Calculated properties

Compound	Space group	System	Method	Maximum first-shell Rb–neighbour separation r$_{max}$ [angstrom]	Strain perpendicular to the (010) plane [%]
RbAsS2	Cc	ε_biax = +1% in the (010) plane	r2SCAN meta-GGA	3.703	-0.485